Relaxed structures from a DFT study of TaAl3 (I4/mmm); D022 structure, in tension along [100]

They can include metastable forms, forms that only their symmetry keeps from distorting, and reference structures, such as a clean host or a free molecule. Many lattices were held, and may come from another functional.

The crystal (TaAl3), relaxed in r2SCAN with its tensile strain held at 1% and its other strains free:
{"group": "Immm", "cell": {"a": 3.82, "b": 3.871, "c": 8.485}, "sites": [["Al", "2a", 0, 0, 0], ["Al", "4j", 0, 0.5, 0.2499], ["Ta", "2c", 0, 0, 0.5]]}

The crystal (TaAl3), relaxed in r2SCAN with its tensile strain held at 2.5% and its other strains free:
{"group": "Immm", "cell": {"a": 3.8, "b": 3.929, "c": 8.473}, "sites": [["Al", "2a", 0, 0, 0], ["Al", "4j", 0, 0.5, 0.2497], ["Ta", "2c", 0, 0, 0.5]]}

The crystal (TaAl3), relaxed in r2SCAN with its tensile strain held at 5% and its other strains free:
{"group": "Immm", "cell": {"a": 3.77, "b": 4.025, "c": 8.456}, "sites": [["Al", "2a", 0, 0, 0], ["Al", "4j", 0, 0.5, 0.2492], ["Ta", "2c", 0, 0, 0.5]]}

The crystal (TaAl3), relaxed in r2SCAN with its tensile strain held at 7.5% and its other strains free:
{"group": "Immm", "cell": {"a": 3.743, "b": 4.12, "c": 8.447}, "sites": [["Al", "2a", 0, 0, 0], ["Al", "4j", 0, 0.5, 0.2487], ["Ta", "2c", 0, 0, 0.5]]}

The crystal (TaAl3), relaxed in r2SCAN with its tensile strain held at 10% and its other strains free:
{"group": "Immm", "cell": {"a": 3.71, "b": 4.216, "c": 8.448}, "sites": [["Al", "2a", 0, 0, 0], ["Al", "4j", 0, 0.5, 0.2483], ["Ta", "2c", 0, 0, 0.5]]}

The crystal (TaAl3), relaxed in r2SCAN with its tensile strain held at 12.5% and its other strains free:
{"group": "Immm", "cell": {"a": 3.668, "b": 4.312, "c": 8.464}, "sites": [["Al", "2a", 0, 0, 0], ["Al", "4j", 0, 0.5, 0.248], ["Ta", "2c", 0, 0, 0.5]]}

The crystal (TaAl3), relaxed in r2SCAN with its tensile strain held at 13.75% and its other strains free:
{"group": "Immm", "cell": {"a": 3.631, "b": 4.36, "c": 8.492}, "sites": [["Al", "2a", 0, 0, 0], ["Al", "4j", 0, 0.5, 0.248], ["Ta", "2c", 0, 0, 0.5]]}

The crystal (TaAl3), relaxed in r2SCAN with its tensile strain held at 17.5% and its other strains free:
{"group": "Immm", "cell": {"a": 3.098, "b": 4.504, "c": 9.078}, "sites": [["Al", "2a", 0, 0, 0], ["Al", "4j", 0, 0.5, 0.2524], ["Ta", "2c", 0, 0, 0.5]]}

The crystal (TaAl3), relaxed in r2SCAN with its tensile strain held at 16.25% and its other strains free:
{"group": "Immm", "cell": {"a": 3.494, "b": 4.456, "c": 8.626}, "sites": [["Al", "2a", 0, 0, 0], ["Al", "4j", 0, 0.5, 0.2487], ["Ta", "2c", 0, 0, 0.5]]}

The crystal (TaAl3), relaxed in r2SCAN with its tensile strain held at 15.62% and its other strains free:
{"group": "Immm", "cell": {"a": 3.564, "b": 4.432, "c": 8.551}, "sites": [["Al", "2a", 0, 0, 0], ["Al", "4j", 0, 0.5, 0.2481], ["Ta", "2c", 0, 0, 0.5]]}

The crystal (TaAl3), relaxed in r2SCAN with its tensile strain held at 15% and its other strains free:
{"group": "Immm", "cell": {"a": 3.59, "b": 4.408, "c": 8.527}, "sites": [["Al", "2a", 0, 0, 0], ["Al", "4j", 0, 0.5, 0.248], ["Ta", "2c", 0, 0, 0.5]]}

The crystal (TaAl3), relaxed in r2SCAN with its tensile strain held at 14.63% and its other strains free:
{"group": "Immm", "cell": {"a": 3.607, "b": 4.394, "c": 8.513}, "sites": [["Al", "2a", 0, 0, 0], ["Al", "4j", 0, 0.5, 0.2479], ["Ta", "2c", 0, 0, 0.5]]}

The crystal (TaAl3), relaxed in PBEsol with its tensile strain held at 1% and its other strains free:
{"group": "Immm", "cell": {"a": 3.817, "b": 3.869, "c": 8.492}, "sites": [["Al", "2a", 0, 0, 0], ["Al", "4j", 0, 0.5, 0.2499], ["Ta", "2c", 0, 0, 0.5]]}

The crystal (TaAl3), relaxed in PBEsol with its tensile strain held at 2.5% and its other strains free:
{"group": "Immm", "cell": {"a": 3.797, "b": 3.926, "c": 8.48}, "sites": [["Al", "2a", 0, 0, 0], ["Al", "4j", 0, 0.5, 0.2496], ["Ta", "2c", 0, 0, 0.5]]}

The crystal (TaAl3), relaxed in PBEsol with its tensile strain held at 5% and its other strains free:
{"group": "Immm", "cell": {"a": 3.766, "b": 4.022, "c": 8.464}, "sites": [["Al", "2a", 0, 0, 0], ["Al", "4j", 0, 0.5, 0.2492], ["Ta", "2c", 0, 0, 0.5]]}

The crystal (TaAl3), relaxed in PBEsol with its tensile strain held at 7.5% and its other strains free:
{"group": "Immm", "cell": {"a": 3.737, "b": 4.118, "c": 8.455}, "sites": [["Al", "2a", 0, 0, 0], ["Al", "4j", 0, 0.5, 0.2488], ["Ta", "2c", 0, 0, 0.5]]}

The crystal (TaAl3), relaxed in PBEsol with its tensile strain held at 10% and its other strains free:
{"group": "Immm", "cell": {"a": 3.697, "b": 4.213, "c": 8.463}, "sites": [["Al", "2a", 0, 0, 0], ["Al", "4j", 0, 0.5, 0.2485], ["Ta", "2c", 0, 0, 0.5]]}

The crystal (TaAl3), relaxed in PBEsol with its tensile strain held at 12.5% and its other strains free:
{"group": "Immm", "cell": {"a": 3.645, "b": 4.309, "c": 8.49}, "sites": [["Al", "2a", 0, 0, 0], ["Al", "4j", 0, 0.5, 0.2483], ["Ta", "2c", 0, 0, 0.5]]}

The crystal (TaAl3), relaxed in PBEsol with its tensile strain held at 15% and its other strains free:
{"group": "Immm", "cell": {"a": 3.539, "b": 4.405, "c": 8.583}, "sites": [["Al", "2a", 0, 0, 0], ["Al", "4j", 0, 0.5, 0.2489], ["Ta", "2c", 0, 0, 0.5]]}

The crystal (TaAl3), relaxed in PBEsol with its tensile strain held at 14.37% and its other strains free:
{"group": "Immm", "cell": {"a": 3.58, "b": 4.381, "c": 8.543}, "sites": [["Al", "2a", 0, 0, 0], ["Al", "4j", 0, 0.5, 0.2486], ["Ta", "2c", 0, 0, 0.5]]}

The crystal (TaAl3), relaxed in PBEsol with its tensile strain held at 13.75% and its other strains free:
{"group": "Immm", "cell": {"a": 3.604, "b": 4.357, "c": 8.523}, "sites": [["Al", "2a", 0, 0, 0], ["Al", "4j", 0, 0.5, 0.2485], ["Ta", "2c", 0, 0, 0.5]]}

The crystal (TaAl3), relaxed in RPBE with its tensile strain held at 1% and its other strains free:
{"group": "Immm", "cell": {"a": 3.868, "b": 3.92, "c": 8.599}, "sites": [["Al", "2b", 0, 0.5, 0.5], ["Al", "4i", 0, 0, 0.2501], ["Ta", "2d", 0, 0.5, 0]]}

The crystal (TaAl3), relaxed in RPBE with its tensile strain held at 2.5% and its other strains free:
{"group": "Immm", "cell": {"a": 3.849, "b": 3.979, "c": 8.586}, "sites": [["Al", "2b", 0, 0.5, 0.5], ["Al", "4i", 0, 0, 0.2503], ["Ta", "2d", 0, 0.5, 0]]}

The crystal (TaAl3), relaxed in RPBE with its tensile strain held at 5% and its other strains free:
{"group": "Immm", "cell": {"a": 3.817, "b": 4.076, "c": 8.567}, "sites": [["Al", "2b", 0, 0.5, 0.5], ["Al", "4i", 0, 0, 0.2507], ["Ta", "2d", 0, 0.5, 0]]}

The crystal (TaAl3), relaxed in RPBE with its tensile strain held at 7.5% and its other strains free:
{"group": "Immm", "cell": {"a": 3.788, "b": 4.173, "c": 8.558}, "sites": [["Al", "2b", 0, 0.5, 0.5], ["Al", "4i", 0, 0, 0.2511], ["Ta", "2d", 0, 0.5, 0]]}

The crystal (TaAl3), relaxed in RPBE with its tensile strain held at 10% and its other strains free:
{"group": "Immm", "cell": {"a": 3.75, "b": 4.27, "c": 8.567}, "sites": [["Al", "2b", 0, 0.5, 0.5], ["Al", "4i", 0, 0, 0.2513], ["Ta", "2d", 0, 0.5, 0]]}

The crystal (TaAl3), relaxed in RPBE with its tensile strain held at 12.5% and its other strains free:
{"group": "Immm", "cell": {"a": 3.704, "b": 4.367, "c": 8.59}, "sites": [["Al", "2b", 0, 0.5, 0.5], ["Al", "4i", 0, 0, 0.2515], ["Ta", "2d", 0, 0.5, 0]]}

The crystal (TaAl3), relaxed in RPBE with its tensile strain held at 15% and its other strains free:
{"group": "Immm", "cell": {"a": 3.595, "b": 4.464, "c": 8.686}, "sites": [["Al", "2b", 0, 0.5, 0.5], ["Al", "4i", 0, 0, 0.2509], ["Ta", "2d", 0, 0.5, 0]]}

The crystal (TaAl3), relaxed in RPBE with its tensile strain held at 14.37% and its other strains free:
{"group": "Immm", "cell": {"a": 3.635, "b": 4.439, "c": 8.647}, "sites": [["Al", "2b", 0, 0.5, 0.5], ["Al", "4i", 0, 0, 0.2512], ["Ta", "2d", 0, 0.5, 0]]}

The crystal (TaAl3), relaxed in RPBE with its tensile strain held at 13.75% and its other strains free:
{"group": "Immm", "cell": {"a": 3.659, "b": 4.415, "c": 8.626}, "sites": [["Al", "2b", 0, 0.5, 0.5], ["Al", "4i", 0, 0, 0.2513], ["Ta", "2d", 0, 0.5, 0]]}
